Simulation summary

According to DFT-r2SCAN, Ta2AlC [R-3m] has a density of states within about 0.2 eV of the Fermi energy of 0.656 states/eV per atom, a Fermi-surface average of v_F of 4.210 10⁵ m/s, a ħω_p (directional average) of 5.274 eV, a bare in-plane plasma frequency ω_p,ab of 5.378 eV, a c-axis Drude plasma frequency of 5.058 eV and a mean ρ_0 × λ over crystal directions of 9.144 10⁻¹⁶ Ω m². According to HISS, RuRh3Al4 [P4/mmm] has a density of states within about 0.2 eV of the Fermi energy of 0.131 states/eV per atom. At the v2-sregTM level, Al2GaFe3 [P4/mmm] ((001) biaxial strain, ε_∥ = -3.6%, ε_⊥ = 0) shows a density of states within about 0.2 eV of the Fermi energy of 0.984 states/eV per atom, a spin polarization near the Fermi level of -73.27 % and a maximum local spin moment of 0.697 Bohr magnetons. According to DFT-PBEsol, NiTa [P4/nmm] has a density of states within about 0.2 eV of the Fermi energy of 0.553 states/eV per atom and a Fermi-surface average of v_F of 4.455 10⁵ m/s. According to DFT-r2SCAN, Lu2Pd2PBiO2 [P4mm] has a density of states within about 0.2 eV of the Fermi energy of 0.592 states/eV per atom. At the DFT (LDA) level, Fe2LaGe2 [I4/mmm] shows a density of states within about 0.2 eV of the Fermi energy of 0.777 states/eV per atom. At the r2SCAN+SOC level, Pd4S (tetrapalladium sulfide) [P-421c] (+2.4% uniaxial deformation along [100]) shows a density of states within about 0.2 eV of the Fermi energy of 0.521 states/eV per atom, a ΔE vs. the undeformed cell of 3.462 meV atom⁻¹ and a uniaxial stress (+ tensile, − compressive) of 3.144 GPa. At the DFT-PBEsol level, Sc3Rh3Ge2Si [P-62m] shows a density of states within about 0.2 eV of the Fermi energy of 0.384 states/eV per atom, an isotropic shear modulus μ (Hill approximation) of 84.64 GPa, a VRH-averaged elastic modulus E of 215.8 GPa, an elastic constant C11 of 276.5 GPa, an elastic constant C12 of 99.04 GPa and an elastic constant C13 of 116.8 GPa. According to TPSS, SnZrTiC [P63mc] has a density of states within about 0.2 eV of the Fermi energy of 0.447 states/eV per atom. According to DFT (LDA), TiVGe [P4/nmm] has a density of states within about 0.2 eV of the Fermi energy of 0.562 states/eV per atom. According to optB86b-vdW, AlNi2 [Cmc21] (pressurized to 10 GPa) has a density of states within about 0.2 eV of the Fermi energy of 0.702 states/eV per atom. At the optB86b-vdW level, GaScSb2Te6 [R3m] (remark: doubtful) shows a density of states within about 0.2 eV of the Fermi energy of 0.313 states/eV per atom.